Calculated properties

## Si(100)-(2×1), with one F on each dimer atom, etch step (*Ge)2SiF2 → the surface without it + SiF2(g) (SiF2 leaving; once the site has reacted with 1 F2; Ge in place of two of the site's Si neighbours), 1.18 nm² cell
HSE06-D3(BJ)//r2SCAN+rVV10 with a ωB97M-V cluster correction results
remark: r2SCAN+rVV10 missed its lab check on barriers; a higher saddle may lie on the way; the saddle covers only part of the step
activation energy: 2.72 eV
E_a,rev (from the adsorbed products): 0.44 eV
largest cumulative energy rise from any state to a later one on the reaction and desorption pathway: 2.83 eV

## clean Ge-terminated Si(001)-(2×1) (three Ge layers), reaction SiH3CH3(g) → SiH2CH3* + H* (dissociative adsorption) at the two atoms of one dimer (bare Ge and bare Ge), 2.36 nm² cell
r2SCAN+rVV10 results
remark: this method missed its lab check on barriers
forward reaction barrier from the adsorbed state: 0.63 eV
E_TS − E(separated reactants): 0.16 eV
barrier for the reverse reaction: 1.76 eV
overall energy barrier (largest rise from any state to a later one): 0.63 eV

## bare NiSi(010) surface, indexed in Pnma with b as the shortest axis, reaction HfCl4 → HfCl3* + Cl* (with further changes of bonds), 1.13 nm² cell
RPBE//r2SCAN+rVV10 results
remark: r2SCAN+rVV10 missed its lab check on barriers; includes a rearrangement of the surface; the slab has a lower form
transition-state energy relative to the adsorbed state: 0.13 eV

## otherwise H-covered GaN(0001), reaction CH3* + H* → CH4(g) (recombinative desorption) at two neighbouring top atoms (Ga-CH3 and Ga-H), H on three top atoms in four, 1.05 nm² cell
HSE06-D3(BJ)//r2SCAN+rVV10 results
remark: r2SCAN+rVV10 missed its lab check on barriers
activation energy: 2.63 eV
activation energy of the reverse reaction starting from the adsorbed products: 0.55 eV

## fluorinated monoclinic ZrO2(-111), with 18.0 F per nm², etch step *ZrF4 + HCl(g) → *ZrF4-Cl + H (on 1 O) (HCl splitting its H-Cl bond), at a site with one Zr that starts bonded to O at 1.97, O at 1.99, O at 2.24, F at 2.02, F at 2.07, F at 2.16 and F at 2.36 Å, 1.33 nm² cell
rev-vdW-DF2//r2SCAN+rVV10 results
remark: not checked against measurements; a lower path may exist; the saddle may be that of another motion; the surface is metastable, as it has a lower form
ΔE‡ relative to the adsorbed reactants: 1.55 eV
energy of the transition state with respect to the infinitely separated reactants: 1.22 eV
overall energy barrier (largest rise from any state to a later one): 1.55 eV

## AlN(0001), with NH2 on three in four of the top Al atoms and NH3 on the rest, reaction N-H* + MoCp2H2 → N-MoH(C5H5)2* + H2 (MoCp2H2 = bis(cyclopentadienyl)dihydridomolybdenum), 1.00 nm² cell
HSE06-D3(BJ)//r2SCAN+rVV10 results
remark: r2SCAN+rVV10 missed its lab check on barriers; a higher saddle may lie on the way; the polar slab has an unscreened field
transition-state energy relative to the adsorbed state: 3.85 eV
energy of the transition state with respect to the separated reactants: 3.11 eV

## fluorinated wurtzite ZnO(10-10), with 11.9 F per nm², ligand transfer F* + HCOOH → HCOO* + HF, which hands HCOO to a top Zn atom (originally bonded to 4 F and 1 O), 1.34 nm² cell
HSE06-D3(BJ)//r2SCAN+rVV10 results
remark: r2SCAN+rVV10 missed its lab check on barriers; a lower path may exist; the surface is metastable, as it has a lower form
intrinsic barrier from the adsorbed state: 0.60 eV
E_TS − E_separated reactants: -0.42 eV
E_a,rev (from the adsorbed products): 0.10 eV
largest cumulative energy rise from any state to a later one on the reaction and desorption pathway: 0.84 eV

## a-InGaZnO4 at a surface coverage of 6.9 OH/nm², reaction O-H* + BCl3 → O-BCl2* + HCl (first ligand exchange), 1.16 nm² cell
HSE06-D3(BJ)//r2SCAN+rVV10 results
remark: r2SCAN+rVV10 missed its lab check on barriers; a higher saddle may lie on the way; one patch of a glass that a learned potential made; other bonds change too; the products lie above the transition state; the saddle covers only part of the step
barrier height ΔE‡ referenced to the adsorbed reactant state: 0.99 eV
barrier height measured from the separated reactants: -1.45 eV
overall barrier E_b (biggest climb from any state to a downstream state, up to and including desorption): 1.36 eV

## a-Al2O3 with a surface OH coverage of 7.2 per nm², reaction PH2(tBu) → PH(tBu)* + H* (PH2(tBu) = (tert-butyl)phosphine), 1.11 nm² cell
rev-vdW-DF2//r2SCAN+rVV10 results
remark: r2SCAN+rVV10 missed its lab check on barriers; one patch of a glass that a learned potential made; the slab has a lower form
transition-state energy relative to the adsorbed state: 2.42 eV
energy of the transition state with respect to the separated reactants: 1.56 eV

## B/P co-doped amorphous silica (3 B and 2 P per 14 Si, Si28B6P4O75 supercell), reaction P-O + NH3 → P-NH2 + H-O of one molecule with one P-O bond, at one 1.58 Å bond picked for a low transition state and for a low product, with the attacked P bonded to 4 O, and the leaving O to 1 P and 1 Si at an angle of 122° to the bond
rev-vdW-DF2 on r2SCAN+rVV10 geometries results
remark: barely checked against measurements; the glass is a bond-switching model; other bonds change too; probably about 0.2 eV too low, to judge by coupled cluster on molecules; includes the molecule's move from another atom, where it may react more easily
ΔE‡ relative to the molecule's lowest minimum beside the bond: 1.72 eV

## amorphous SiO2 with a methylated surface, used as a model of SiOCH, having 2.8 Si-CH3 and 1.4 OH per square nanometer, reaction C2F3O2* + H2 → CF3COOH + H* at a full inhibitor layer of CF3COOH (bound by CF3COOH + OH* → C2O2F3* + H2O; 0.7 per nm²), 1.45 nm² cell
HSE06-D3(BJ)//r2SCAN+rVV10 results
remark: r2SCAN+rVV10 missed its lab check on layers' densities and losses; one patch of a glass that a learned potential made; the slab may have a lower form
transition-state energy relative to the adsorbed state: 1.85 eV
energy of the transition state with respect to the separated reactants: 1.74 eV
ΔE_rxn (separated reactants → adsorbed products): 0.62 eV
ΔE, separated reactants → separated products: 0.96 eV
desorption energy of the gaseous by-product: 0.34 eV

## bare AlN(10-10) surface, reaction Ge (adatom) + Al (top layer) → Ge (top layer) + Al (adatom) (an adatom's exchange into the top layer), 1.23 nm² cell
r2SCAN+rVV10 results
remark: not checked against measurements
activation energy: 2.47 eV
barrier for the reverse reaction: 1.16 eV

## InF3(01-12), ligand transfer F* + SiHCl(CH3)2 → Cl* + SiHF(CH3)2, which hands Cl to a top In atom (originally bonded to 6 F), 1.17 nm² cell
ωB97M-V//r2SCAN+rVV10 results
remark: r2SCAN+rVV10 missed its lab check on barriers
intrinsic barrier from the adsorbed state: 0.21 eV
E_TS − E_separated reactants: -0.25 eV
E_a,rev (from the adsorbed products): 0.95 eV
largest cumulative energy rise from any state to a later one on the reaction and desorption pathway: 0.49 eV

## a-HfO2 with a surface OH coverage of 6.7 per nm², reaction OH* + Hacac → acac* + H2O (Hacac = acetylacetone (enol)), 1.19 nm² cell
optB88-vdW//r2SCAN+rVV10 results
remark: r2SCAN+rVV10 missed its lab check on barriers; one patch of a glass that a learned potential made
transition-state energy relative to the adsorbed state: 0.42 eV
energy of the transition state with respect to the separated reactants: -1.03 eV

## hydrogenated amorphous silicon, with 10% H (modelled as H12Si108), reaction Si-H + H2 → Si-H + H2 of one molecule with one Si-H bond, at one 1.49 Å bond picked as typical, with the attacked Si bonded to 1 H and 3 Si, and the leaving H to 1 Si
PBE0-D3(BJ) on r2SCAN+rVV10 geometries results
remark: barely checked against measurements; a learned potential made the glass; other bonds change too; probably about 0.2 eV too low, to judge by coupled cluster on molecules
ΔE‡ relative to the molecule's lowest minimum beside the bond: 2.39 eV

## bare W(110) slab, reaction MoCl5 → MoCl4* + Cl* at a full inhibitor layer of butylphosphonic acid (bound by BuPO3H2 → PC4H10O3* + ½ H2; 5.4 per nm²), 1.48 nm² cell
rev-vdW-DF2//r2SCAN+rVV10 results
remark: not checked against measurements; an unconfirmed saddle; the adsorbed precursor is ionized, so this holds only at about one per cell
transition-state energy relative to the adsorbed state: 1.25 eV